(101) surface of α-cristobalite SiO2 with a single-silanol density of 4.9 nm⁻², surface O atom (bonded to Si, and to Hf of the adsorbate; 0.4 Å below the adsorbate-free surface's top heavy atom) beside the adsorbed product of the step Hf-O-H* + Hf(NMe2)4 → Hf-O-Hf(NMe2)3* + HNMe2 (earlier: HfCl4 binds at O-H and loses Cl as HCl, then H2O replaces the grafted group's Cl with OH, releasing HCl (three times)), surface concentration Γ = 0.61 nm⁻² by HSE06 ΔSCF on r2SCAN+rVV10 geometries (remark: its lab check passed, but had no case like this; the product may have lower forms) -> oxygen 1s ionisation energy referred to the adsorbate-free surface's vacuum level after calibration against a single measured line 537.00 eV, O 1s binding energy shift relative to the substrate peak -0.95 eV
amorphous InGaZnO4 (cooled at 3 K/ps), O atom (neighbours Zn at 1.91 Å (which has 4 O), In at 2.07 Å (5 O), In at 2.07 Å (6 O); 2.41 Å from the defect) at interstitial H (charge 0; as H on metal; nearest metals Zn at 1.7 Å, Zn at 1.7 Å, Ga at 2.8 Å, In at 3.1 Å and In at 3.2 Å) by LAK on r2SCAN geometries (remark: a learned potential made the glass; the structure isn't a minimum in HSE06; this form is never the stable one in HSE06) -> isotropic hyperfine interaction constant of the ¹⁷O nucleus -40.8 MHz, smallest-magnitude principal value of the ¹⁷O hyperfine tensor -13.1 MHz, ¹⁷O HFC tensor principal value of intermediate magnitude -13.5 MHz, largest-magnitude principal value of the ¹⁷O hyperfine tensor -95.9 MHz